Q: What does r2SCAN give for monoclinic Mn₄CuAgGa₂ (Pm) (fixed V₄CuAgGa₂ cell)?
A: The mean distance to the closest neighbouring atom is 2.586 angstrom and the Mn-site bond length averaged over the 14 nearest neighbours is 2.787 angstrom.

Q: What does PBEsol give for orthorhombic Ti₃Co₃RuAl (C222₁) (sheared by +4.5% between the [100] and [010] axes)?
A: The mean distance to the closest neighbouring atom is 2.480 angstrom, the shortest Co–X distance (X in the first shell) is 2.447 angstrom and the maximum distance from Co to its first-shell neighbors is 3.005 angstrom.

Task: estimate the PBEsol result for monoclinic ordered AuGaS₁.₅Te₀.₅ (C2) (remark: doubtful).
Answer: mean distance to the closest neighbouring atom 2.358 angstrom

Q: What does r2SCAN give for hexagonal SrRh₆Sn₃As (P-6m2) (sheared by +2.25% between the [11-20] and [1-100] axes)?
A: The mean distance to the closest neighbouring atom is 2.613 angstrom, the shortest As–X distance (X in the first shell) is 2.471 angstrom and the maximum distance from As to its first-shell neighbors is 2.573 angstrom.

Task: estimate the r2SCAN result for SrCu4Sn2 (I4/mcm) (+2.4% biaxial strain in the (001) plane, other dimensions held).
Answer: mean distance to the closest neighbouring atom 2.652 angstrom, shortest Sn–X distance (X in the first shell) 2.659 angstrom and maximum distance from Sn to its first-shell neighbors 2.777 angstrom

Q: What does r2SCAN give for CrB-type NbB (uniaxial [100] strain of +2%, laterally clamped)?
A: The mean distance to the closest neighbouring atom is 2.157 angstrom, the shortest Nb–X distance (X in the first shell) is 2.430 angstrom and the maximum distance from Nb to its first-shell neighbors is 2.594 angstrom.

Q: What does r2SCAN give for monoclinic Ca₄CoNi₃Ga₈ (Cm) (fixed Ba₄CoNi₃Ga₈ cell)?
A: The mean distance to the closest neighbouring atom is 2.690 angstrom and the mean first-shell distance ⟨R⟩ for the Ca site is 3.537 angstrom.

Q: What does r2SCAN give for orthorhombic SrYKSe₃ (Cmcm) (fixed SrYAgSe₃ cell)?
A: The mean distance to the closest neighbouring atom is 2.839 angstrom and the K-site bond length averaged over the 4 nearest neighbours is 2.794 angstrom.

Task: estimate the r2SCAN result for monoclinic Fe₅Co₂Ni₅ (C2/m) (sheared by +3.38% between the [010] and [001] axes).
Answer: mean distance to the closest neighbouring atom 2.425 angstrom, shortest Co–X distance (X in the first shell) 2.399 angstrom and maximum distance from Co to its first-shell neighbors 2.608 angstrom

Task: estimate the HSE06 result for CsBiCl6 (R-3m) (on the lattice of CsSbCl6).
Answer: mean distance to the closest neighbouring atom 2.659 angstrom and Bi-site bond length averaged over the 6 nearest neighbours 2.471 angstrom

Task: estimate the rev-vdW-DF2 result for CuCl2 (C2/m) (on the lattice of CuBr2).
Answer: mean distance to the closest neighbouring atom 2.321 angstrom and Cl-site bond length averaged over the 2 nearest neighbours 2.321 angstrom

Task: estimate the HSE06 result for tetragonal CsRbPtH₄ (I-4m2) (uniaxial [100] strain of +2%, laterally clamped).
Answer: mean distance to the closest neighbouring atom 2.065 angstrom, shortest Cs–X distance (X in the first shell) 3.106 angstrom and maximum distance from Cs to its first-shell neighbors 3.116 angstrom

Task: estimate the r2SCAN result for trigonal Pt₂Al₃ (P-3m1) (sheared by +1.5% between the [0001] and [1-100] axes).
Answer: mean distance to the closest neighbouring atom 2.510 angstrom, shortest Pt–X distance (X in the first shell) 2.494 angstrom and maximum distance from Pt to its first-shell neighbors 2.986 angstrom

Task: estimate the r2SCAN result for cubic HfTaF₆ (Fm-3m) (fixed HfVF₆ cell) (remark: doubtful: a missing or small moment may come from starting with too little spin, or none).
Answer: mean distance to the closest neighbouring atom 2.010 angstrom and Ta-site bond length averaged over the 6 nearest neighbours 2.049 angstrom

Task: estimate the r2SCAN+D3(BJ) result for MoF6 (R-3) (on the lattice of ReF6).
Answer: mean distance to the closest neighbouring atom 1.830 angstrom and Mo-site bond length averaged over the 6 nearest neighbours 1.830 angstrom

Task: estimate the HSE06 result for Ba2Zn2PSbO (Cm) (on the lattice of Ba2Zn2PAsO).
Answer: mean distance to the closest neighbouring atom 2.386 angstrom and Sb-site bond length averaged over the 3 nearest neighbours 2.664 angstrom